| crystal | case | functional | remark | result |
|---|---|---|---|---|
| polar orthorhombic (Pca21) Hf0.5Zr0.5O2 with Ti on 6.25% of the cation sites | (111) film at -1% biaxial strain, one quasi-random Hf15Zr15Ti2O64 cell, uniform polarization reversal with oxygen crossing the cation planes, through Pbcm | r²SCAN | not checked against measurements | energy barrier for polarization reversal 141.4 meV per formula unit; energy of the switched state relative to the initial state, with the dopant sites unchanged -1.0 meV per formula unit; Ps = ΔP/2 along the c axis 68.7 μC cm⁻² |
| w-AlN:La with La at 16.7% of cation sites | biaxially strained (-1%) (0001) film, single Al₄₀La₈N₄₈ SQS, coherent polarization reversal through the layered hexagonal phase | r²SCAN | not checked against measurements | energy barrier for polarization reversal 458.9 meV per formula unit; energy of the switched state relative to the initial state, with the dopant sites unchanged 11.3 meV per formula unit; Ps = ΔP/2 along the c axis 126.2 μC cm⁻² |
| w-AlN:Er with Er at 41.7% of cation sites | fully relaxed, one Al₂₈Er₂₀N₄₈ SQS, lowest unconstrained polarization switching pathway found for 48 f.u. | r²SCAN | not checked against measurements | energy barrier for polarization reversal 39.9 meV per formula unit |
| HfO₂ doped with 6.25% Mo (cation-site basis) in the polar orthorhombic Pca2_1 phase, with 3.12% cation vacancies (cation-site basis) as charge compensation | fully relaxed at zero stress, one Hf₂₉Mo₂O₆₄ special quasirandom structure, uniform switching path that exchanges the polar and spacer layers | DFT-LDA | not checked against measurements; another path to the same state is lower | energy barrier for polarization reversal 122.2 meV per formula unit |
| polar orthorhombic (Pca21) ZrO₂ with Gd on 3.12% of the cation sites and Nb on 3.12% of the cation sites | stress-free, one Zr₃₀GdNbO₆₄ SQS, homogeneous ferroelectric reversal, oxygen shifting across the cation planes via the Pbcm phase | r2SCAN+rVV10 | not checked against measurements | energy barrier for polarization reversal 126.7 meV per formula unit; energy of the switched state relative to the initial state, with the dopant sites unchanged 0.3 meV per formula unit; Ps = ΔP/2 along the c axis 66.4 μC cm⁻² |
| Pca2₁ Hf₀.₅Zr₀.₅O₂ with 25% Ti on the cation sites | no applied stress, one quasirandom Hf₁₂Zr₁₂Ti₈O₆₄ supercell, single-domain homogeneous reversal by way of the T phase (P4_2/nmc) | HSE06 on r2SCAN+rVV10 geometries | not checked against measurements; the tetragonal structure is no minimum here, so the path may pass by others | energy barrier for polarization reversal 26.3 meV per formula unit |
| w-Al₀.₆₇Sc₀.₃₃N:Y with Y at 8.33% of cation sites | biaxially strained (-3%) (0001) film, single Al₂₈Sc₁₆Y₄N₄₈ SQS, coherent polarization reversal through the layered hexagonal phase | HSE06 on r2SCAN+rVV10 geometries | not checked against measurements | energy barrier for polarization reversal 407.6 meV per formula unit |
| polar orthorhombic (Pca21) ZrO₂ with Ga on 3.12% of the cation sites and Nb on 3.12% of the cation sites | fully relaxed at zero stress, one Zr₃₀GaNbO₆₄ special quasirandom structure, uniform switching path that exchanges the polar and spacer layers | GGA-PBEsol | not checked against measurements; another path to the same state is lower | energy barrier for polarization reversal 86.7 meV per formula unit |
| w-GaN:B with B at 8.33% of cation sites | (0001) film, biaxial strain ε = -2%, one Ga₄₄B₄N₄₈ quasirandom cell, lowest-lying unconstrained +P to −P path found, 48 f.u. | HSE06 on r2SCAN+rVV10 geometries | not checked against measurements | energy barrier for polarization reversal 115.5 meV per formula unit |
| hexagonal wurtzite Al₀.₈₃Sc₀.₁₇N with compensating cation and N vacancies at sublattice site fractions of 4.17% and 4.17% respectively | fully relaxed, one Al₃₈Sc₈N₄₆ SQS, lowest unconstrained polarization switching pathway found for 48 f.u. | r²SCAN | not checked against measurements | energy barrier for polarization reversal 47.2 meV per formula unit |
| Pca2₁ HfO₂ with 6.25% Ti on the cation sites | (111) film, biaxial strain ε = 0%, one Hf₃₀Ti₂O₆₄ quasirandom cell, lowest-lying unconstrained +P to −P path found, 32 f.u. | r²SCAN | not checked against measurements | energy barrier for polarization reversal 52.0 meV per formula unit |
| polar orthorhombic HfO₂ (space group Pca2₁) | (001) film, biaxial strain ε = +1%, lowest-lying unconstrained +P to −P path found, 32 f.u. | GGA-PBEsol | not checked against measurements | energy barrier for polarization reversal 36.7 meV per formula unit |
| polar o-HfO₂ co-doped with cation-site Sc (12.5%) and anion-site F (6.25%) | stress-free, one Hf₂₈Sc₄O₆₀F₄ SQS, homogeneous ferroelectric reversal, oxygen shifting across the cation planes via the Pbcm phase | r²SCAN | not checked against measurements | energy barrier for polarization reversal 155.9 meV per formula unit; energy of the switched state relative to the initial state, with the dopant sites unchanged -0.1 meV per formula unit; Ps = ΔP/2 along the c axis 65.2 μC cm⁻² |
| polar Pca2₁ phase of HfO₂ with 3.12 cat.% Ba and compensating vacancies on 1.56% of O sites | (111) thin film, in-plane biaxial strain +2%, one Hf₃₁BaO₆₃ quasirandom supercell, homogeneous ferroelectric switching with the path passing through the tetragonal polymorph | DFT-LDA | not checked against measurements; the tetragonal structure is no minimum here, so the path may pass by others | energy barrier for polarization reversal 53.4 meV per formula unit; energy of the switched state relative to the initial state, with the dopant sites unchanged 32.9 meV per formula unit; Ps = ΔP/2 along the c axis 46.2 μC cm⁻² |
| polar Pca2₁ phase of ZrO₂ with 6.25 cat.% Zn and compensating vacancies on 3.12% of O sites | stress-free, one Zr₃₀Zn₂O₆₂ SQS, homogeneous ferroelectric reversal, oxygen shifting across the cation planes via the Pbcm phase | DFT-LDA | not checked against measurements; includes an atom's hop to another site | energy barrier for polarization reversal 131.7 meV per formula unit; energy of the switched state relative to the initial state, with the dopant sites unchanged 24.5 meV per formula unit; Ps = ΔP/2 along the c axis 72.7 μC cm⁻² |
| w-GaN:Sc with Sc at 8.33% of cation sites | (0001) film, biaxial strain ε = -3%, one Ga₄₄Sc₄N₄₈ quasirandom cell, lowest-lying unconstrained +P to −P path found, 48 f.u. | DFT-LDA | not checked against measurements | energy barrier for polarization reversal 123.9 meV per formula unit |
| wurtzite Al0.67Sc0.33N with La on 16.7% of the cation sites | (0001) film at +1% biaxial strain, one quasi-random Al24Sc16La8N48 cell, uniform polarization reversal through the layered hexagonal structure | r2SCAN+rVV10 | not checked against measurements | energy barrier for polarization reversal 215.7 meV per formula unit; energy of the switched state relative to the initial state, with the dopant sites unchanged 5.3 meV per formula unit; Ps = ΔP/2 along the c axis 89.5 μC cm⁻² |
| polar orthorhombic (Pca21) HfO2 with Yb on 12.5% of the cation sites and compensating vacancies on 3.12% of the O sites | stress-free, one quasi-random Hf28Yb4O62 cell, lowest unconstrained path found for polarization reversal in 32 formula units | HSE06 on r2SCAN+rVV10 geometries | not checked against measurements | energy barrier for polarization reversal 31.8 meV per formula unit |
| polar Pca2₁ phase of ZrO₂ with 3.12 cat.% Ca and compensating vacancies on 1.56% of O sites | (001) film, biaxial strain ε = +3%, one Zr₃₁CaO₆₃ quasirandom cell, lowest-lying unconstrained +P to −P path found, 32 f.u. | GGA-PBEsol | not checked against measurements; the path passes a structure below both polar states; its saddle is one of uniform reversal | energy barrier for polarization reversal 7.2 meV per formula unit |
| polar orthorhombic (Pca21) Hf₀.₅Zr₀.₅O₂ with Gd on 3.12% of the cation sites and Ta on 3.12% of the cation sites | fully relaxed at zero stress, one Hf₁₅Zr₁₅GdTaO₆₄ special quasirandom structure, uniform switching path that exchanges the polar and spacer layers | r2SCAN+rVV10 | not checked against measurements; another path to the same state is lower | energy barrier for polarization reversal 89.6 meV per formula unit |
| wurtzite-structure AlN containing 16.7 at.% calcium and 8.33 at.% tantalum relative to total cations | no applied stress, one quasirandom Al₃₆Ca₈Ta₄N₄₈ supercell, single-domain homogeneous reversal by way of the h-BN-type structure | HSE06 on r2SCAN+rVV10 geometries | not checked against measurements | energy barrier for polarization reversal 205.7 meV per formula unit |
| w-AlN:B with B at 8.33% of cation sites | (0001) film, biaxial strain ε = +1%, one Al₄₄B₄N₄₈ quasirandom cell, lowest-lying unconstrained +P to −P path found, 48 f.u. | r²SCAN | not checked against measurements | energy barrier for polarization reversal 78.3 meV per formula unit |
| polar Pca2₁ phase of Hf₀.₅Zr₀.₅O₂ with 3.12 cat.% Mg and compensating vacancies on 1.56% of O sites | stress-free, one Zr₁₆Hf₁₅MgO₆₃ SQS, homogeneous ferroelectric reversal, oxygen shifting across the cation planes via the Pbcm phase | HSE06 on r2SCAN+rVV10 geometries | not checked against measurements | energy barrier for polarization reversal 171.5 meV per formula unit |
| wurtzite Ga0.75Sc0.25N with Lu on 12.5% of the cation sites | stress-free, one quasi-random Ga30Sc12Lu6N48 cell, uniform polarization reversal through the layered hexagonal structure | DFT-LDA | not checked against measurements | energy barrier for polarization reversal 161.0 meV per formula unit; energy of the switched state relative to the initial state, with the dopant sites unchanged 3.5 meV per formula unit; Ps = ΔP/2 along the c axis 111.1 μC cm⁻² |